With MGGAC, we obtain for ordered MgSn0.5Si0.5As2 [I-4, tetragonal] a direction-averaged hole mass mh (harmonic mean) of 0.387 m_0.
With r2SCAN, we obtain for Zn2Si2PSb2As [C2] a direction-averaged hole mass mh (harmonic mean) of 0.171 m_0.
With revTPSS, we obtain for BrCl5Cs2KMo [I4mm, tetragonal] (remark: doubtful) a direction-averaged hole mass mh (harmonic mean) of 3.480 m_0.
Calculations on ordered Ba0.5Sr0.5Bi2O6 [C2/m, monoclinic] with vdW-DF (remark: doubtful) yield a direction-averaged hole mass mh (harmonic mean) of 4.187 m_0.
Calculations on Na2Li2MgZnTe4 [Cm] with r2SCAN yield a direction-averaged hole mass mh (harmonic mean) of 0.581 m_0, a Hill shear modulus of 14.56 GPa, a VRH-averaged elastic modulus E of 36.88 GPa, an enthalpy of mixing ΔH_mix from the P3m1 end members NaLiZnTe2 and NaLiMgTe2 of 2.333 meV atom⁻¹, a Poisson's ratio (Voigt–Reuss–Hill average) of 0.266 and a polycrystalline longitudinal elastic wave velocity vl of 3.370 km s⁻¹.
With r2SCAN+rVV10, we obtain for ZnVO3 (zinc vanadium oxide) [P-1, triclinic] (remark: doubtful) a direction-averaged hole mass mh (harmonic mean) of 5.468 m_0.
Calculations on AlGeLaO5 [C2/c, monoclinic] with PBEsol yield a direction-averaged hole mass mh (harmonic mean) of 2.552 m_0.
Calculations on a freestanding sheet of H2ILa [R-3m, rhombohedral] (1-layer) with r2SCAN+rVV10 yield a direction-averaged hole mass mh (harmonic mean) of 2.378 m_0.
With vdW-DF3-opt1, we obtain for AgTaN2 (silver tantalum nitride) [I-42d, tetragonal] a direction-averaged hole mass mh (harmonic mean) of 0.879 m_0.
With r2SCAN+D3(BJ), we obtain for a sheet of ZrSSe [Pmn21] (1 layer) a direction-averaged hole mass mh (harmonic mean) of 0.235 m_0.
Calculations on In2S3Si [P-1, triclinic] with r2SCAN+rVV10 yield a direction-averaged hole mass mh (harmonic mean) of 0.556 m_0.
Calculations on Al2B2GaN5 [Imm2, orthorhombic] with r2SCAN+SOC (remark: doubtful) yield a direction-averaged hole mass mh (harmonic mean) of 0.683 m_0.